Calculated properties

Crystal; Symmetry; System; Theory; Result
CsScS2; P63/mmc; -3% uniaxial strain along [1-100]; DFT-HSE06; volume per atom 25.4 A^3/atom
ordered Ba1.5Sr0.5HfSe4; C2; -; MACE-MPA-0 (machine-learned potential); "Voigt–Reuss–Hill shear modulus 10.38 GPa; Young's modulus E in the Hill approximation 27.50 GPa; highest zone-center phonon frequency of the computed cell 253.1 cm^-1; polycrystalline Poisson's ratio ν (Hill average) 0.325; longitudinal sound speed in the polycrystalline material 2.787 km/s; transverse acoustic velocity vT in polycrystalline form 1.419 km/s"